Simulation summary

nickeline (nickel monoarsenide) (space group P6$_3$/mmc), (10-10)-oriented surface, 12.5 Å thick layer by r2SCAN meta-GGA → density of states within about 0.2 eV of the Fermi level 0.532 states/eV per atom
Al2NP (space group P3m1), (11-20) surface, 3.5 Å film by r2SCAN meta-GGA (remark: doubtful: it includes the strain energy of another functional's geometry) → surface energy 0.44 J/m2